Computed values

formula, system, functional, remark, quadrupole coupling C_Q of ¹⁷O [MHz]
InGaZnO4 quenched into the amorphous state at 3 K ps⁻¹, "O atom (bonded to 1 In and 2 Ga; 3.33 Å from the defect) at interstitial H (charge -1; as a hydroxyl; nearest metals Zn at 2.4 Å, Ga at 2.5 Å, In at 2.6 Å, In at 2.7 Å and Zn at 3.0 Å)", LAK on r2SCAN geometries, "such values missed their lab check; a learned potential made the glass; it may ionize in a larger cell; metals trap two of the electrons, and in HSE06 such forms are almost never as stable as charge +1; includes a lasting rearrangement of the glass", 4.34